Calculated properties

At the r²SCAN+rVV10 level, the Pd-In-Bi compound Pd3In2Bi2 (R-3m, #166) shows a palladium 4d occupation number per atom of 9.4, a palladium 4d band centre (filled states only, Fermi level at zero) of -3.21 eV, an indium 5s occupation number per atom of 1.1, an indium 5s band centre (filled states only, Fermi level at zero) of -6.38 eV, an indium 5p occupation number per atom of 2.0 and a bismuth 6s occupation number per atom of 1.8.
At the r²SCAN level, barium platinum germanide (BaPt4Ge4) (I4/m, #87) shows a barium 5p occupation number per atom of 6.0, a barium 5p band centre (filled states only, Fermi level at zero) of -14.23 eV, a platinum 5d occupation number per atom of 9.0, a platinum 5d band centre (filled states only, Fermi level at zero) of -4.09 eV, a germanium 4s occupation number per atom of 1.5 and a germanium 4s band centre (filled states only, Fermi level at zero) of -9.54 eV.